Q: What does DFT (PBE) give for the (10-10) surface of TaN (space group P-62m) (16.5 Å film)?
A: The density of states within about 0.2 eV of the Fermi energy is 0.241 states/eV per atom.

Q: What does DFT-LDA give for the (10-10) surface of HfTa2C3 (space group P-3m1) (11.0 Å film)?
A: The density of states within about 0.2 eV of the Fermi energy is 0.287 states/eV per atom.

Q: What does DFT (PBEsol) give for a (11-20)-oriented film of Au1 Pd1 (about 8 Å thick ({110} on the underlying cubic axes))?
A: The density of states within about 0.2 eV of the Fermi energy is 1.027 states/eV per atom.

Task: estimate the DFT (PBEsol) result for aluminum(001) (4.0 Å film).
Answer: density of states within about 0.2 eV of the Fermi energy 0.525 states/eV per atom